Simulation summary

WScC2 (P6_3/mmc) by GGA-PBE -> density 9.42 g/cm³, energy above competing phases -59 meV/atom, cohesive energy 7.44 eV/atom, states at Fermi level 0.75 per eV per atom